First-principles data

## Σ43 (761)[-111] symmetric tilt grain boundary in fcc Al
DFT-r2SCAN results
shortest Al-Al distance: 2.58 Å